Simulation summary

formula & case & functional & remark & result \\
\hline
Ru(0001), with a quarter layer of O in hcp hollows (2×2) & C atom (bonded to 3 H and O) of intact adsorbed MeOH, coverage 0.99 per nm² & PBEsol ΔSCF on r²SCAN+rVV10 geometries & - & core-level C 1s binding energy (from the Fermi level, calibrated to one measured line) 286.16 eV \\
non-crystalline SiO2 carrying 4.1 Si-CH3 terminations per nm² of surface & C atom (in CO2; bonded to 2 O, and to C of the surface) of reacted CO2 (turned into C2H3O2 (with CH3 from the slab, on Si)), adsorbed at a surface density of 0.69 × 10¹⁴ per cm² & r²SCAN ΔSCF on r²SCAN+rVV10 geometries & its lab check passed, but had no case like this; one small patch, and a learned potential made the glass; other products may be lower & core-level C 1s binding energy (from the vacuum level of the adsorbate-free surface, calibrated to one measured line) 294.01 eV \\
bare α-Al2O3(0001) & C atom (in C3H5O2; bonded to 3 H and C) of reacted EtCOOH (split into C3H5O2 (on Al) and H (on O)), coverage 0.73 per nm² & PBEsol ΔSCF on r²SCAN+rVV10 geometries & other products may be lower & core-level C 1s binding energy (from the vacuum level of the adsorbate-free surface, calibrated to one measured line) 290.32 eV \\
surface-hydroxylated m-ZrO2(-111) (4.5 OH_br/nm²) & C atom (in C6H13S; bonded to 2 H, C and S) of reacted HexSH (split into C6H13S (on Zr) and H (on O)), adsorbed at a surface density of 0.75 × 10¹⁴ per cm² & PBEsol ΔSCF on r²SCAN+rVV10 geometries & its lab check passed, but had no case like this; other products may be lower & core-level C 1s binding energy (from the vacuum level of the adsorbate-free surface, calibrated to one measured line) 289.43 eV \\
bare, unpassivated (110) RuAl & C atom (in CO; bonded to O, and to Ru of the surface) of reacted Co(CO)3(NO) (split into C2CoNO3 (on Al and Ru) and CO (on Ru)), adsorbed at a surface density of 1.00 × 10¹⁴ per cm² & PBEsol ΔSCF on r²SCAN+rVV10 geometries & its lab check passed, but had no case like this; other products may be lower & core-level C 1s binding energy (from the Fermi level, calibrated to one measured line) 285.70 eV \\
bare Ir(111) & C atom (in C5H5; bonded to H and 2 C, and to Ir of the surface; C-C 1.43 to 1.49 Å, C-surface Ir 2.18 Å; one of 4 alike) of the adsorbed product of the step RuCp2 → Ru(C5H5)* + C5H5*, coverage 0.98 per nm² & PBEsol ΔSCF on r²SCAN+rVV10 geometries & its lab check passed, but had no case like this; the product may have lower forms & core-level C 1s binding energy (from the Fermi level, calibrated to one measured line) 284.42 eV \\
SiO2 on 4H-SiC(1-100) & mean line of the regular C atoms inside the 4H-SiC in a stack & PBEsol ΔSCF on HSE06 geometries & one small model of the interface & core-level C 1s binding energy (from the valence band maximum of 4H-SiC, calibrated to one measured line) 282.28 eV \\
surface-hydroxylated m-HfO2(-111) (2.3 OH_t and 2.3 OH_br per nm²) & C atom (in C6H18HfN3; bonded to 3 H and N; one of 6 alike) of the adsorbed product of the step O-H* + HfCp(NMe2)3 → O-Hf(NMe2)3* + CpH, adsorbed at a surface density of 0.76 × 10¹⁴ per cm² & PBEsol ΔSCF on r²SCAN+rVV10 geometries & its lab check passed, but had no case like this; the product may have lower forms & core-level C 1s binding energy (from the vacuum level of the adsorbate-free surface, calibrated to one measured line) 290.70 eV \\
bare TiN(100) & C atom (bonded to 2 C and S) of intact adsorbed PhSH, coverage 0.86 per nm² & PBEsol ΔSCF on r²SCAN+rVV10 geometries & its lab check passed, but had no case like this & core-level C 1s binding energy (from the Fermi level, calibrated to one measured line) 285.74 eV \\
bare Cu(111) surface & C atom (bonded to 3 H and Al, and to Cu of the surface) of intact adsorbed AlMe3, adsorbed at a surface density of 1.14 × 10¹⁴ per cm² & r²SCAN ΔSCF on r²SCAN+rVV10 geometries & its lab check passed, but had no case like this & core-level C 1s binding energy (from the Fermi level, calibrated to one measured line) 283.43 eV \\
bare Mo(110) surface & C atom (bonded to 2 O and C, and to Mo of the surface) of intact adsorbed EtCOOH, adsorbed at a surface density of 0.89 × 10¹⁴ per cm² & PBEsol ΔSCF on r²SCAN+rVV10 geometries & its lab check passed, but had no case like this & core-level C 1s binding energy (from the Fermi level, calibrated to one measured line) 286.64 eV \\
bare r-TiO2(110) (rutile phase) & C atom (in C3H9Si; bonded to 3 H and Si; C-Si 1.86 Å; one of 2 alike) of the adsorbed product of the step SiMe3(NMe2) → SiMe3* + NMe2*, adsorbed at a surface density of 0.87 × 10¹⁴ per cm² & PBEsol ΔSCF on r²SCAN+rVV10 geometries & its lab check passed, but had no case like this; the product may have lower forms & core-level C 1s binding energy (from the vacuum level of the adsorbate-free surface, calibrated to one measured line) 289.54 eV \\
OH- and H-passivated Si(100)-2×1 (one of each per dimer, OH lining one side of the row and H the other) & C atom (in C5H2F6O2; bonded to 3 F and C; one of 2 alike) of reacted hexafluoroacetylacetone (enol) (inserted into a surface Si-Si bond), adsorbed at a surface density of 0.85 × 10¹⁴ per cm² & r²SCAN ΔSCF on r²SCAN+rVV10 geometries & its lab check passed, but had no case like this; other products may be lower; less sure, as electrons probably drifted into a level that the hole pulls down & core-level C 1s binding energy (from the vacuum level of the adsorbate-free surface, calibrated to one measured line) 296.35 eV \\
β-Si3N4(0001) with 6.0 OH and 6.0 NH per nm² & C atom (in C8H25HfN4; bonded to 3 H and N; C-N 1.44 Å; one of 6 alike) of reacted Hf(NMe2)4 (turned into C8H25HfN4 (with H from the slab, on O)), coverage 0.67 per nm² & PBEsol ΔSCF on r²SCAN+rVV10 geometries & its lab check passed, but had no case like this; the surface is metastable, as it has a lower form; other products may be lower & core-level C 1s binding energy (from the vacuum level of the adsorbate-free surface, calibrated to one measured line) 290.65 eV \\